Simulation summary

When the gas-phase dissociative ionization e⁻ + AlH2(NMe3) → AlH(NMe3) + H⁺ + 2 e⁻ is calculated with r²SCAN-D4//ωB97X-D3(BJ) (remark: not checked against measurements), the thermodynamic energy threshold E_thr at 0 K is 16.36 eV. When the gas-phase dissociative ionization e⁻ + InMe(SH) → InMe⁺ + SH + 2 e⁻ is calculated with B2GP-PLYP-D3(BJ)//ωB97X-D3(BJ) (remark: not checked against measurements), the thermodynamic energy threshold E_thr at 0 K is 9.11 eV.